## Hf0.75Zr0.25O2:Sc (Pca2₁, 12.5% cation-site substitution, 3.12% of O sites vacant for charge balance), zero stress, single Hf21Zr7Sc4O62 SQS, homogeneous polarization switching via the tetragonal phase
HSE06 on r2SCAN+rVV10 geometries results
calculated Eg (at the transition state): 5.6 eV